With v2-sregTM, we obtain for Cu₂SiSe₃ (space group Cm, monoclinic) (Cm configuration) a density of states within about 0.4 eV of the Fermi level of 0.275 states/eV per atom.

With SCAN+rVV10, we obtain for Cu₃SbSe₄ (space group Pc, monoclinic) a density of states within about 0.4 eV of the Fermi level of 0.515 states/eV per atom.

Calculations on BaAu₂VSe₄ (space group I222, orthorhombic) (without spin polarization) with DFT-r2SCAN yield a density of states within about 0.4 eV of the Fermi level of 0.621 states/eV per atom.

With DFT-PBEsol, we obtain for In₈As₃Sb₅ (space group C222, orthorhombic) a density of states within about 0.4 eV of the Fermi level of 0.420 states/eV per atom.

Calculations on YNbSe₄ (space group C2/c, monoclinic) ((100) plane strained biaxially by +1.5%) with DFT-PBEsol yield a density of states within about 0.4 eV of the Fermi level of 0.156 states/eV per atom, an energy relative to the unstrained cell of 3.547 meV/atom and a mean in-plane stress, positive in tension of 1.677 GPa.

With vdW-DF3-opt2, we obtain for In₂AsP (space group Imma, orthorhombic) a density of states within about 0.4 eV of the Fermi level of 0.472 states/eV per atom.

Calculations on Ca₃Ag₂Sn₂As₄ (space group P-3m1, trigonal) (biaxially strained by +1% in the (0001) plane, cell otherwise fixed) with rev-vdW-DF2 yield a density of states within about 0.4 eV of the Fermi level of 0.161 states/eV per atom, an energy relative to the unstrained cell of 2.015 meV/atom and a mean in-plane stress, positive in tension of 1.433 GPa.

With r²SCAN-L, we obtain for NbCo₂ (space group P6₃/mmc, hexagonal) ((0001) plane strained biaxially by +1.6%) a density of states within about 0.4 eV of the Fermi level of 1.430 states/eV per atom, a spin polarisation near the Fermi level of -10.76 % and a largest spin moment on one atom of 1.245 μB.

With DFT-HSE06, we obtain for Ru₅Rh (space group C2/m, monoclinic) ((001) plane strained biaxially by -1.2%) a density of states within about 0.4 eV of the Fermi level of 0.684 states/eV per atom.

With DFT-HSE06, we obtain for Si6C5Sn (space group P3m1) (at 1.5 GPa) a density of states within about 0.4 eV of the Fermi level of 0.176 states/eV per atom.

With DFT-r2SCAN, we obtain for Al5Ga3N6Sb2 (space group Cm) a density of states within about 0.4 eV of the Fermi level of 0.144 states/eV per atom.

Calculations on TiNb11 (space group Immm) (at 2 GPa) with DFT-PBEsol yield a density of states within about 0.4 eV of the Fermi level of 1.416 states/eV per atom.

With DFT-r2SCAN, we obtain for Sc₂CrAu₉ (space group P4/mmm, tetragonal) a density of states within about 0.4 eV of the Fermi level of 0.562 states/eV per atom, a spin polarisation near the Fermi level of 3.24 % and a largest spin moment on one atom of 4.055 μB.

Calculations on Sn₅SiGe₆ (space group P3m1, trigonal) ((0001) plane strained biaxially by -2%) with DFT-PBEsol yield a density of states within about 0.4 eV of the Fermi level of 0.102 states/eV per atom, an energy relative to the unstrained cell of 9.372 meV/atom and a mean in-plane stress, positive in tension of -2.728 GPa.

With DFT-PBEsol, we obtain for W₃Ti₂Si₂C₇ (space group R3m, rhombohedral) a density of states within about 0.4 eV of the Fermi level of 0.401 states/eV per atom.

With DFT-HSE06, we obtain for CoNi₂Cu₃Al₆ (space group Pm, monoclinic) a density of states within about 0.4 eV of the Fermi level of 0.195 states/eV per atom, a spin polarisation near the Fermi level of -6.67 % and a largest spin moment on one atom of 1.296 μB.